Calculated properties

| compound | symmetry | functional | remark | result | measured |
|---|---|---|---|---|---|
| In<sub>3</sub>Tl<sub>2</sub>Cl<sub>2</sub>Br<sub>3</sub> | Cm | r2SCAN | - | density 5.038 g/cm³; mean distance to the nearest neighbour 3.227 Å; lattice constant a 15.38 Å; lattice constant b 4.655 Å; lattice constant c 11.22 Å; β of the conventional cell 119.1 ° | - |
| LaBr<sub>2</sub>Cl | Cmcm | PBEsol | - | density 4.556 g/cm³; mean distance to the nearest neighbour 2.916 Å; lattice constant a 4.145 Å; lattice constant b 12.93 Å; lattice constant c 9.089 Å; mean distance from Cl to its 2 nearest neighbours 2.774 Å | - |
| Ta<sub>4</sub>Te<sub>5</sub>Se<sub>3</sub> | Cm | r²SCAN+D3(BJ) | - | density 8.702 g/cm³; mean distance to the nearest neighbour 2.670 Å; lattice constant a 12.47 Å; lattice constant b 7.210 Å; lattice constant c 6.786 Å; β of the conventional cell 91.55 ° | - |
| Au<sub>2</sub>BaP<sub>2</sub> | P2<sub>1</sub>/m | PBEsol | doubtful | density 9.614 g/cm³ | - |
| PtCo<sub>2</sub>Mn<sub>9</sub> | P-3m1 | PBEsol | - | density 10.46 g/cm³; mean distance to the nearest neighbour 2.389 Å; lattice constant a 4.957 Å; lattice constant c 6.026 Å; mean distance from Co to its 12 nearest neighbours 2.454 Å; mean distance from Pt to its 12 nearest neighbours 2.512 Å | - |
| NiAgRu<sub>2</sub> | P4mm | r2SCAN | - | density 11.13 g/cm³; mean distance to the nearest neighbour 2.603 Å; lattice constant a 2.701 Å; lattice constant c 7.538 Å; mean distance from the Ag site to its 12 nearest neighbours 2.767 Å | - |
| Ni6BSi2 | P-62m | r2SCAN | - | density 7.739 g/cm³; mean distance to the nearest neighbour 2.213 Å; lattice constant a 6.082 Å; lattice constant c 2.807 Å; mean distance from the Ni site to its first shell of neighbours 2.394 Å | a = 6.105, c = 2.875 Å (Fe2P type (C22)) |
| AuTaO3 | R-3c | HSE06 | - | density 11.63 g/cm³; mean distance to the nearest neighbour 2.076 Å; lattice constant a 5.478 Å; lattice constant c 14.04 Å; mean distance from the Au site to its 3 nearest neighbours 2.388 Å | - |